First-principles data

Calculations on an In atom (bonded to 4 O; to 5 O without the defect; 2.80 Å from the defect) at an O vacancy holding one H (charge +1; as H on metal; the missing O was bonded to 2 In, 1 Ga and 1 Zn; nearest metals Ga at 1.7 Å, In at 2.4 Å, Zn at 2.6 Å, In at 2.8 Å and Zn at 3.2 Å) in a-InGaZnO₄ with LAK on r2SCAN geometries (remark: such values missed their lab check, which had only other elements; a learned potential made the glass) yield a ¹¹⁵In NQCC (C_Q) of -112 MHz.
With LAK on r2SCAN geometries, we obtain for an In atom (neighbours O at 2.10, 2.10, 2.12, 2.17 and 2.21 Å; nearest metal In at 3.17 Å; 2.52 Å from the defect) at an O vacancy (charge +2; the missing O was bonded to 3 In and 1 Ga; nearest metals Ga at 1.9 Å, In at 2.3 Å, In at 2.5 Å, In at 2.5 Å and In at 3.4 Å) in a-InGaO (In:Ga = 3:1) (remark: such values missed their lab check, which had only other elements; a learned potential made the glass; includes a lasting rearrangement of the glass) a ¹¹⁵In NQCC (C_Q) of 299 MHz and an asymmetry ηQ of the quadrupole coupling tensor of 0.47.
With HSE06 on r2SCAN geometries, we obtain for an In atom (bonded to 5 O; 3.26 Å from the defect) at interstitial H (charge +1; as a hydroxyl; nearest metals In at 2.4 Å, In at 2.5 Å, In at 2.6 Å, In at 2.8 Å and In at 3.3 Å) in amorphous In-Zn oxide (In:Zn = 5:1) (remark: such values missed their lab check, which had only other elements; a learned potential made the glass) a ¹¹⁵In NQCC (C_Q) of 84 MHz.
With DFT (r2SCAN), we obtain for an In atom (bonded to 5 O; 3.78 Å from the defect) at an O vacancy holding one H (charge -1; as H on metal; the missing O was bonded to 1 Ga and 2 Zn; nearest metals Zn at 1.6 Å, Ga at 1.6 Å, Zn at 2.2 Å, Zn at 2.6 Å and In at 3.3 Å) in amorphous In-Ga-Zn-O (In:Ga:Zn = 2:1:1) (remark: such values missed their lab check, which had only other elements; a learned potential made the glass; the structure isn't a minimum in HSE06; it may ionize in a larger cell; metals trap two of the electrons, and in HSE06 such forms are almost never as stable as charge +1) a ¹¹⁵In NQCC (C_Q) of 236 MHz and an asymmetry ηQ of the quadrupole coupling tensor of 0.67.
Calculations on an In atom (bonded to 6 O at 2.13 to 2.55 Å) in a-InGaO (In:Ga = 2:1) (defect-free, melt-quenched sample 1) with r2SCAN with semicore states (remark: such values missed their lab check, which had only other elements; a learned potential made the glass) yield a ¹¹⁵In NQCC (C_Q) of 200 MHz.
Calculations on an In atom (bonded to 6 O at 2.11 to 2.37 Å) in a-InZnO (In:Zn = 2:1) (defect-free, melt-quenched sample 1) with r2SCAN with semicore states (remark: such values missed their lab check, which had only other elements; a learned potential made the glass) yield a ¹¹⁵In NQCC (C_Q) of 202 MHz.
Calculations on an In atom (bonded to 5 O; 3.98 Å from the defect) (the lower in coupling of 2 such) at an O vacancy holding two H (charge 0; as two H on metals; the missing O was bonded to 3 In; nearest metals In at 2.0 Å, In at 2.4 Å, In at 2.5 Å, In at 2.6 Å and In at 3.1 Å) in amorphous In-Ga-Zn-O (In:Ga:Zn = 5:1:6) with HSE06 on r2SCAN geometries (remark: such values missed their lab check, which had only other elements; a learned potential made the glass; includes a lasting rearrangement of the glass) yield a ¹¹⁵In NQCC (C_Q) of -184 MHz.
Calculations on an In atom (bonded to 6 O at 2.06 to 2.51 Å) in a-In₂O₃ (defect-free, melt-quenched sample 3) with LAK on r2SCAN geometries (remark: such values missed their lab check, which had only other elements; a learned potential made the glass) yield a ¹¹⁵In NQCC (C_Q) of 257 MHz.
Calculations on an In atom (bonded to 5 O; to 6 O without the defect; 2.58 Å from the defect) at an O vacancy (charge +2; the missing O was bonded to 3 In and 1 Ga; nearest metals In at 2.2 Å, Ga at 2.3 Å, In at 2.5 Å, In at 2.6 Å and Ga at 3.8 Å) in amorphous In-Ga oxide (In:Ga = 1:1) with LAK on r2SCAN geometries (remark: such values missed their lab check, which had only other elements; a learned potential made the glass) yield a ¹¹⁵In NQCC (C_Q) of 262 MHz.
With DFT (r2SCAN), we obtain for an In atom (with a share of the trapped electrons; neighbours O at 2.15, 2.18, 2.18 and 2.23 Å; nearest metal Ga at 2.99 Å; 2.12 Å from the defect) at an O vacancy (charge 0; the missing O was bonded to 2 In, 1 Ga and 1 Zn; nearest metals Ga at 1.8 Å, In at 2.1 Å, In at 2.1 Å, Zn at 2.5 Å and Ga at 3.5 Å) in amorphous In-Ga-Zn-O (In:Ga:Zn = 5:1:3) (remark: such values missed their lab check, which had only other elements; a learned potential made the glass) a ¹¹⁵In NQCC (C_Q) of 231 MHz and an asymmetry ηQ of the quadrupole coupling tensor of 0.34.
Calculations on an In atom (bonded to 6 O at 2.09 to 2.57 Å) in amorphous In-Ga-Zn oxide (In:Ga:Zn = 3:1:1) (defect-free, quenched sample 3) with r2SCAN with semicore states (remark: such values missed their lab check, which had only other elements; a learned potential made the glass) yield a ¹¹⁵In NQCC (C_Q) of 108 MHz.
Calculations on an In atom (bonded to 4 O; 3.10 Å from the defect) at an O vacancy (charge +2; the missing O was bonded to 3 In and 1 Ga; nearest metals In at 2.2 Å, Ga at 2.2 Å, In at 2.4 Å, In at 2.7 Å and Zn at 3.0 Å) in amorphous In-Ga-Zn-O (In:Ga:Zn = 4:1:1) with HSE06 on r2SCAN geometries (remark: such values missed their lab check, which had only other elements; a learned potential made the glass; includes a lasting rearrangement of the glass) yield a ¹¹⁵In NQCC (C_Q) of -70 MHz.
Calculations on an In atom (bonded to 5 O; 3.41 Å from the defect) at an O vacancy (charge 0; the missing O was bonded to 4 In; nearest metals In at 1.9 Å, In at 2.1 Å, In at 2.3 Å, In at 2.3 Å and In at 3.4 Å) in amorphous In-Ga-Zn-O (In:Ga:Zn = 10:1:1) with DFT (r2SCAN) (remark: such values missed their lab check, which had only other elements; a learned potential made the glass; the sign means little, as η is near 1) yield a ¹¹⁵In NQCC (C_Q) of 168 MHz and an asymmetry ηQ of the quadrupole coupling tensor of 0.96.
With DFT (r2SCAN), we obtain for an In atom (bonded to 6 O; 3.38 Å from the defect) at interstitial H (charge +1; as a hydroxyl; nearest metals Ga at 2.3 Å, Ga at 2.5 Å, Ga at 2.5 Å, In at 2.6 Å and Zn at 3.0 Å) in amorphous In-Ga-Zn-O (In:Ga:Zn = 2:2:1) (remark: such values missed their lab check, which had only other elements; a learned potential made the glass) a ¹¹⁵In NQCC (C_Q) of -199 MHz and an asymmetry ηQ of the quadrupole coupling tensor of 0.39.
Calculations on an In atom (bonded to 6 O; 3.38 Å from the defect) at interstitial H (charge +1; as a hydroxyl; nearest metals In at 2.6 Å, In at 2.7 Å, In at 2.8 Å, Ga at 2.8 Å and In at 2.9 Å) in amorphous In-Ga-Zn-O (In:Ga:Zn = 3:1:2) with DFT (r2SCAN) (remark: such values missed their lab check, which had only other elements; a learned potential made the glass) yield a ¹¹⁵In NQCC (C_Q) of -261 MHz and an asymmetry ηQ of the quadrupole coupling tensor of 0.20.
Calculations on an In atom (bonded to 6 O at 2.10 to 2.32 Å) in a-InGaO (In:Ga = 1:5) (defect-free, melt-quenched sample 2) with HSE06 on r2SCAN geometries (remark: such values missed their lab check, which had only other elements; a learned potential made the glass) yield a ¹¹⁵In NQCC (C_Q) of 227 MHz.
Calculations on an In atom (bonded to 5 O; to 6 O without the defect; 2.19 Å from the defect) at an O vacancy (charge 0; the missing O was bonded to 3 In and 1 Zn; nearest metals In at 1.8 Å, Zn at 1.8 Å, In at 2.2 Å, In at 2.9 Å and Zn at 3.7 Å) in amorphous In-Ga-Zn-O (In:Ga:Zn = 1:1:2) with LAK on r2SCAN geometries (remark: such values missed their lab check, which had only other elements; a learned potential made the glass) yield a ¹¹⁵In NQCC (C_Q) of -239 MHz.